1. α-cristobalite SiO2(101) surface with 4.9 single silanol groups per nm², band of the antisymmetric Hf-Cl stretch of Cl bonded to Hf (one mode per cell) at the reacting site after the step Hf-O-H* + HfCl4 → Hf-O-HfCl3* + HCl (earlier: HfCl4 binds at O-H and loses Cl as HCl, then H2O replaces the grafted group's Cl with OH, releasing HCl (three times)), A_cell = 1.6 nm²: DFT (PBEsol) (remark: not checked against measurements; the product may have lower forms; less sure, as it couples to atoms that were held; rough, from few k-points) integrated IR absorption intensity per cell, summed over both in-plane polarisations 35 km/mol